{"formula": "Ga2SeS", "sg": "P21/m", "xc": "RPA@r²SCAN", "total energy with respect to the P2/m-ordered phase [meV per atom]": 2.048}
{"formula": "Ba4GeTeIBr", "sg": "Imma", "case": "Imma order with 50% unlike pairs", "xc": "r2SCAN meta-GGA", "total energy with respect to the P2/m-ordered phase [meV per atom]": 0.370}
{"formula": "Ni2GaSnAl", "sg": "P21/m", "xc": "HISS", "remark": "doubtful: it includes the strain energy of another functional's geometry", "total energy with respect to the P2/m-ordered phase [meV per atom]": 6.451}
{"formula": "PbSn2HgSe4", "sg": "Imma, #74", "case": "Imma configuration, 62% heteroatomic pairs", "xc": "r2SCAN meta-GGA", "total energy with respect to the P2/m-ordered phase [meV per atom]": -0.166}
{"formula": "La4PtSeS2", "sg": "Imma, #74", "case": "Imma configuration, 62% heteroatomic pairs", "xc": "HISS+SOC", "remark": "doubtful: it includes the strain energy of another functional's geometry", "total energy with respect to the P2/m-ordered phase [meV per atom]": 7.231}
{"formula": "Rb4AuI2Cl", "sg": "Imma, #74", "xc": "HSE06 hybrid DFT", "total energy with respect to the P2/m-ordered phase [meV per atom]": 1.927}
{"formula": "ScZr2NbC4", "sg": "Cmmm", "xc": "RPA@r²SCAN", "total energy with respect to the P2/m-ordered phase [meV per atom]": -5.930}
{"formula": "NbZrW2C4", "sg": "Imma, #74", "case": "Imma configuration, 46% heteroatomic pairs", "xc": "HSE06 hybrid DFT", "remark": "doubtful: it includes the strain energy of another functional's geometry", "total energy with respect to the P2/m-ordered phase [meV per atom]": -0.876}
{"formula": "Pb4SSe2Te", "sg": "Imma, #74", "case": "Imma configuration, 46% heteroatomic pairs", "xc": "DFT (PBEsol)", "total energy with respect to the P2/m-ordered phase [meV per atom]": -0.025}
{"formula": "Ba2SrCaS4", "sg": "Imma, #74", "xc": "DFT-LDA", "remark": "doubtful: it includes the strain energy of another functional's geometry", "total energy with respect to the P2/m-ordered phase [meV per atom]": 0.060}
{"formula": "SrMgSn2Se4", "sg": "Cmmm, #65", "xc": "DFT (PBEsol)", "total energy with respect to the P2/m-ordered phase [meV per atom]": -66.48}
{"formula": "Mg3Y2Lu2Co2", "sg": "Pm, #6", "xc": "HISS", "remark": "doubtful: it includes the strain energy of another functional's geometry", "total energy with respect to the P2/m-ordered phase [meV per atom]": -4.321}
{"formula": "Au4SnGeSb2", "sg": "Imma, #74", "case": "Imma configuration, 62% heteroatomic pairs", "xc": "HSE06 hybrid DFT", "remark": "doubtful: it includes the strain energy of another functional's geometry", "total energy with respect to the P2/m-ordered phase [meV per atom]": 1.753}
{"formula": "MgCdScN", "sg": "R3m", "xc": "HSE06 hybrid DFT", "remark": "doubtful: it includes the strain energy of another functional's geometry", "total energy with respect to the P2/m-ordered phase [meV per atom]": -158.4}
{"formula": "TiV2CrN4", "sg": "Imma", "case": "Imma order with 46% unlike pairs", "xc": "SOGGA", "remark": "doubtful: it includes the strain energy of another functional's geometry", "total energy with respect to the P2/m-ordered phase [meV per atom]": 0.536}
{"formula": "Cr2TaNbC4", "sg": "Cmmm, #65", "xc": "HSE06 hybrid DFT", "remark": "doubtful: it includes the strain energy of another functional's geometry", "total energy with respect to the P2/m-ordered phase [meV per atom]": 8.222}
{"formula": "Sc5Ga3N8", "sg": "Cmmm", "xc": "mBEEF", "remark": "doubtful: it includes the strain energy of another functional's geometry", "total energy with respect to the P2/m-ordered phase [meV per atom]": 14.45}
{"formula": "ScAgSn2Se4", "sg": "P1, #1", "xc": "HSE06 hybrid DFT", "remark": "doubtful: it includes the strain energy of another functional's geometry", "total energy with respect to the P2/m-ordered phase [meV per atom]": -37.03}
{"formula": "Y4AsSb2Se", "sg": "Cmmm, #65", "xc": "PET-OMat-S (machine-learned potential)", "total energy with respect to the P2/m-ordered phase [meV per atom]": 14.79}
{"formula": "Ca2LaInS4", "sg": "Cmmm, #65", "xc": "r2SCAN meta-GGA", "total energy with respect to the P2/m-ordered phase [meV per atom]": -11.83}
{"formula": "MgSn2HgSe4", "sg": "Cmmm", "xc": "PET-OMat-S (machine-learned potential)", "total energy with respect to the P2/m-ordered phase [meV per atom]": 16.83}
{"formula": "HfZrTiN3", "sg": "Cm, #8", "xc": "PET-MAD-S 1.6 (machine-learned potential)", "total energy with respect to the P2/m-ordered phase [meV per atom]": -3.297}
{"formula": "PbCdSn2Se4", "sg": "Cmmm", "xc": "DFT (PBEsol)", "total energy with respect to the P2/m-ordered phase [meV per atom]": -13.62}
{"formula": "HfTiTe4", "sg": "P-1, #2", "xc": "PET-OMat-S (machine-learned potential)", "remark": "doubtful: it includes the strain energy of another functional's geometry", "total energy with respect to the P2/m-ordered phase [meV per atom]": -1.602}